Simulation summary

HSE run on NaYTiO4 (Pbcm), (211) surface, ending in Na2O over 2 O, from the bulk band edges finished: EA = 2.81 eV
r²SCAN run on Cd4OS3 (Pmn21), (100) surface, ending in Cd over 2 S, from the bulk band edges finished: EA = 5.37 eV
r²SCAN run on cubic gallium monophosphide, (100) slab, half a layer of Ga termination above P, from the bulk band edges finished: EA = 3.22 eV; vs observed: electron affinity 3.4 eV ((100) face, cleaned and annealed surface, UV photoemission)
r²SCAN run on Ca4P2O (I4/mmm), (101) slab, half a layer of CaO termination above Ca, from the bulk band edges finished: EA = 1.16 eV
HSE run on CaScO5As (C2/c), (11-2) slab, O termination above O and O, from the bulk band edges finished: EA = 3.82 eV
r²SCAN run on K2ZrSi3O9·H2O (P212121), (001) slab, H termination above H, O, half a layer of O, Si, half a layer of O, KO and KO, from the bulk band edges finished: EA = 2.58 eV
r²SCAN run on Sr(N3)2 (Fddd), (010) surface, ending in 2 N over SrN2, from the bulk band edges finished: EA = 2.07 eV
r²SCAN run on Ruddlesden–Popper Sn2Ba3O7, (112) slab, Ba (out of BaO) termination above O (out of BaO) and 2 O, from the bulk band edges finished: EA = 1.76 eV
r2SCAN+rVV10 run on InMg2AgSe4 (Cm), (010) slab, InMg2AgSe4 termination above InMg2AgSe4, from the bulk band edges finished: EA = 4.85 eV
HSE run on ordered In0.75Ga0.25Sb (I-42m), (101) slab, half a layer of In termination above Sb, from the bulk band edges finished: EA = 4.18 eV
r2SCAN+U+rVV10 run on C4H12N2O6V2 (P21/c), (101) slab, half a layer of O2H2 termination above H (out of VCNH), H (out of COH3), COH2 (out of COH3), VCN (out of VCNH), half a layer of O2H2 and O2H2, from the bulk band edges finished: EA = 3.43 eV
r²SCAN run on barium metaniobate (Pmma), (010) slab, half a layer of BaO2 termination above Nb2O4, from the bulk band edges finished: EA = 3.31 eV